Computed values

1. MgLaAuGa [F-43m, #216]: PBEsol frequency of the lowest Γ-point optical mode (negative values denote imaginary frequencies) 77.10 cm-1
2. triclinic CaGe2O5, under biaxial strain of +2% in the (100) plane: HSE06 frequency of the lowest Γ-point optical mode (negative values denote imaginary frequencies) 88.59 cm-1
3. Pb4SSe2Te [R3m, #160], P = 4 GPa: r²SCAN frequency of the lowest Γ-point optical mode (negative values denote imaginary frequencies) 41.50 cm-1
4. KCuS [P63/mmc, #194]: PBEsol frequency of the lowest Γ-point optical mode (negative values denote imaginary frequencies) 68.12 cm-1
5. ZB gallium(III) arsenide, +2.25% [001]/[110] shear strain: GFN1-xTB (tight binding) frequency of the lowest Γ-point optical mode (negative values denote imaginary frequencies) 208.8 cm-1
6. RbZnSb [P-6m2]: PBEsol frequency of the lowest Γ-point optical mode (negative values denote imaginary frequencies) 61.44 cm-1, lattice thermal conductivity at 300 K, averaged over x, y and z 2.661 W/mK, κ_lat ⊥ c at 300 K 3.409 W/mK, c-axis phonon thermal conductivity κph at T = 300 K 1.165 W/mK, mean κ_lat of the monoisotopic crystal at T = 300 K 2.716 W/mK
7. V4NiPd [Cmmm, #65], under biaxial strain of -3% in the (001) plane: SevenNet-l3i5 (machine-learned potential) frequency of the lowest Γ-point optical mode (negative values denote imaginary frequencies) 78.61 cm-1
8. TaNi3 [Pmmn, #59]: MACE-MPA-0 (machine-learned potential) frequency of the lowest Γ-point optical mode (negative values denote imaginary frequencies) 92.03 cm-1
9. SnTiS2Se2 [P3m1, #156]: r²SCAN+rVV10 frequency of the lowest Γ-point optical mode (negative values denote imaginary frequencies) 15.71 cm-1
10. Zn2Sc6O [Fm-3m, #225], keeping the Mg2Sc6O lattice: PBEsol frequency of the lowest Γ-point optical mode (negative values denote imaginary frequencies) -60.64 cm-1
11. HfZrIn [P4/nmm, #129]: PBEsol frequency of the lowest Γ-point optical mode (negative values denote imaginary frequencies) 68.19 cm-1
12. HgMg3Se3Te [P3m1, #156]: PET-OMat-S (machine-learned potential) frequency of the lowest Γ-point optical mode (negative values denote imaginary frequencies) 24.52 cm-1
13. Ga3BN2P2 [P3m1, #156]: r²SCAN frequency of the lowest Γ-point optical mode (negative values denote imaginary frequencies) 75.33 cm-1
14. ScAl2CNO [R-3m], +1.5% uniaxial strain along [11-20]: SevenNet-l3i5+D3(BJ) (machine-learned potential) frequency of the lowest Γ-point optical mode (negative values denote imaginary frequencies) 106.9 cm-1
15. YInS2 [R-3m, #166]: PBEsol frequency of the lowest Γ-point optical mode (negative values denote imaginary frequencies) 50.04 cm-1
16. Ba2BiSbO6 [R-3, #148], keeping the Sr2BiSbO6 lattice: HISS frequency of the lowest Γ-point optical mode (negative values denote imaginary frequencies) 57.37 cm-1